single oxygen vacancy near the interface between (100)-oriented orthorhombic Hf₀.₅Zr₀.₅O₂ and the amorphous Al₂O₃ beneath it, site bonded to 1 Hf and 2 Zr, 2.1 Å on the orthorhombic Hf₀.₅Zr₀.₅O₂ side of interface 2 by TASK (remark: one site in one model; the same calculation in HSE06 missed its lab check) → U_eff (q = +1) 0.59 eV, U_eff (q = 0) 1.16 eV, U_eff (q = -1) -0.03 eV
interstitial Si near the interface of Si4O5N2 on Si(001), 1.6 Å into the Si from interface 1, bonded to 1 N + 1 O + 1 Si at charge +2, bonded to 2 Si at charge -1 by HISS (remark: one site in one model; the defect moves or rebonds away from this site; its depth differs with its charge; the same calculation in HSE06 missed its lab check) → U_eff (q = +1) -1.72 eV, U_eff (q = 0) 3.38 eV